Calculated properties

hexagonal Ba₂In₅SnSr₃ [P6̄m2, #187], neutral indium-on-strontium antisite (5-fold site), 33-atom cell, from the pure elements by r2SCAN+SOC (remark: doubtful: it includes the strain energy of another functional's geometry) => E_form 1.47 eV